First-principles data

Compound & Space group & Case & Method & Upper cut-off frequency enclosing 50% of the integrated spectral thermal conductivity κ(ω) for 100 nm grains [cm^-1] & Upper cut-off frequency enclosing 90% of the integrated spectral thermal conductivity κ(ω) for 100 nm grains [cm^-1] \\
\hline
Sm$_{2}$SnS$_{5}$ & Pbam & absolute temperature 600 K & DFT-r2SCAN & 70 & 152 \\
Nd$_{2}$MgSnO$_{6}$ & P2$_{1}$/c & absolute temperature 300 K & DFT-r2SCAN & 67 & 240 \\
antifluorite Rb$_{2}$Se & Fm$\bar{3}$m & absolute temperature 300 K & r2SCAN+rVV10 & 42 & 78 \\
PdSiF$_{6}$ & R$\bar{3}$ & absolute temperature 300 K & DFT-r2SCAN & 62 & 155 \\
double perovskite Ca$_{2}$GaTaO$_{6}$ & - & absolute temperature 600 K & DFT-r2SCAN & 86 & 351 \\
sulfohalite (Na$_{6}$(SO$_{4}$)$_{2}$ClF) & - & absolute temperature 300 K & DFT-r2SCAN & 76 & 170 \\
ThPo$_{2}$Br$_{2}$ & C2/m & absolute temperature 300 K & r2SCAN+rVV10 & 26 & 68 \\
SrB$_{4}$S$_{7}$ & Pmn2$_{1}$ & absolute temperature 600 K & DFT-r2SCAN & 131 & 340 \\
Na$_{4}$P$_{2}$S$_{6}$ & C2/m & absolute temperature 300 K & DFT-r2SCAN & 53 & 164 \\
CaIn$_{2}$SnTe$_{4}$ & P2/m & absolute temperature 300 K & r2SCAN+rVV10 & 44 & 77 \\
GdBi$_{2}$O$_{4}$I & P4/mmm & absolute temperature 300 K & DFT-r2SCAN & 70 & 291 \\
Sr$_{3}$AlSb$_{3}$ & Cmce & absolute temperature 600 K & r2SCAN+rVV10 & 36 & 86 \\
double perovskite Sr$_{2}$TmRuO$_{6}$ & - & absolute temperature 300 K & DFT-r2SCAN & 72 & 204 \\
AgFeCr$_{4}$Se$_{8}$ & F$\bar{4}$3m & absolute temperature 600 K & DFT-r2SCAN & 44 & 122 \\
Mg$_{3}$BiN & Pm$\bar{3}$m & absolute temperature 300 K & DFT-r2SCAN & 92 & 312 \\
Ca$_{2}$HfSnO$_{6}$ & P2$_{1}$/c & absolute temperature 600 K & DFT-r2SCAN & 79 & 298 \\
BSe & R$\bar{3}$m & absolute temperature 600 K & r2SCAN+rVV10 & 141 & 214 \\
CaScIrO$_{6}$ & P$\bar{3}$1c & absolute temperature 600 K & DFT-r2SCAN & 59 & 196 \\
AuP & Imma & absolute temperature 600 K & DFT-r2SCAN & 67 & 223 \\
Sr$_{3}$BiRhO$_{6}$ & R$\bar{3}$c & absolute temperature 300 K & DFT-r2SCAN & 65 & 220 \\
Ca$_{3}$CoScO$_{6}$ & R$\bar{3}$c & absolute temperature 300 K & r2SCAN+U & 128 & 348 \\
NaCdPO$_{4}$ & Pnma & absolute temperature 600 K & DFT-r2SCAN & 60 & 223 \\
NZP-type NaZr$_{2}$(AsO$_{4}$)$_{3}$ & - & absolute temperature 300 K & DFT-r2SCAN & 81 & 268 \\
La$_{2}$HfSe$_{5}$ & Pnma & absolute temperature 600 K & DFT-r2SCAN & 41 & 119 \\
Ba2CrSbO6 & Fm-3m & at 300 K & r2SCAN+U & 96 & 267 \\
Al$_{2}$GeS & I$\bar{4}$2d & absolute temperature 300 K & DFT-r2SCAN & 80 & 187 \\
ZnBe$_{3}$Se$_{4}$ & P$\bar{4}$3m & absolute temperature 300 K & DFT-r2SCAN & 95 & 177 \\
BiAlIrO$_{6}$ & P$\bar{3}$1c & absolute temperature 600 K & DFT-r2SCAN & 67 & 325 \\
GeSi2S6 & C2/c & at 300 K & DFT-r2SCAN & 56 & 161 \\
Ce2CdO2Se2 & P42/nmc & at 600 K & DFT-r2SCAN & 65 & 361 \\
Ba2MgB6O12 & R-3 & at 300 K & DFT-r2SCAN & 69 & 180 \\
AlSe & P-6m2 & at 600 K & r2SCAN+rVV10 & 81 & 120 \\